* gaseous Se(SiH3)Cl, name: chloro(silyl)selenium: ωB97X-D3(BJ) selenium–silicon distance 2.274 angstrom, selenium–chlorine distance 2.168 angstrom, angle subtended at Se by Cl and Si 93 °